Computed values

When c-BN(110) on cubic RbH(100) is calculated with r2SCAN+rVV10, the separation work is 0.236 J m⁻², the minimum interfacial distance is 3.29 Å and the interface dipole barrier is 0.518 eV. When the trigonal Nd2O2Se(0001)/monoclinic MgMoO4(110) interface is calculated with r2SCAN+rVV10 with HSE06 band edges (remark: 4f levels left out), the valence band lineup (Nd2O2Se measured from MgMoO4) is 2.67 eV and the conduction band lineup (Nd2O2Se measured from MgMoO4) is 0.539 eV. We ran HSE06 with spin–orbit coupling on Al0.5625Ga0.4375N/AlN on AlN(0001) and found that its conduction band lineup (AlN measured from Al0.5625Ga0.4375N) is 0.736 eV, its calculated energy gap of Al0.5625Ga0.4375N is 4.54 eV and its calculated energy gap of AlN is 5.64 eV. When D03 LaMg3(111) on hexagonal Ru(10-11), coincidence cell 4 is calculated with r2SCAN+rVV10, the separation work is 3.41 J m⁻², the minimum interfacial distance is 2.50 Å and the contact potential is -1.66 eV. We ran r2SCAN+rVV10 on Fm-3m TiC(100) on Pnma GdGaO3(001) and found that its minimum interfacial distance is 1.97 Å and its interface dipole barrier is 0.470 eV. We ran DFT (r2SCAN) on gallium in aluminum at 600 K and found that its free energy change per solute atom on segregation from the bulk to grain boundaries is -0.241 eV, its minimum segregation energy is -0.300 eV and its solute-induced volume change ΔV per solute atom is 0.991 Å3. We ran r2SCAN+rVV10 on cubic Ge(100) on cubic BaZrO3(100) and found that its separation work is 1.62 J m⁻², its minimum interfacial distance is 1.96 Å and its interface dipole barrier is 3.51 eV. We ran r2SCAN+rVV10 on orthorhombic Ba2ZnAs2(110) on rhombohedral NaHF2(01-12) and found that its separation work is 0.317 J m⁻², its minimum interfacial distance is 2.86 Å and its interface dipole barrier is 0.0811 eV. We ran r2SCAN+rVV10 with HSE06 band edges on the hexagonal MoSe2(0001)/4H-CdBr2(0001) [4H polytype] interface and found that its valence band lineup (MoSe2 measured from CdBr2) is 2.30 eV and its conduction band lineup (MoSe2 measured from CdBr2) is -0.190 eV. When Ir(001) in contact with Cu2O(111) is calculated with r2SCAN+rVV10, the metal–substrate distance is 1.76 Å. When tetragonal PdHg(111) on cubic CdSe(110) is calculated with r2SCAN+rVV10, the minimum interfacial distance is 2.44 Å and the interface dipole barrier is -0.316 eV. We ran r2SCAN+rVV10 on Pd(001) in contact with polar orthorhombic hafnia-type HfO2(100) (remark: this method failed a lab check: a work of adhesion's change between two substrates) and found that its ideal work of separation (W_sep) is 1.38 J m⁻², its work of adhesion (capped at twice the metal surface energy) is 1.38 J m⁻² and its wetting angle is 110 deg.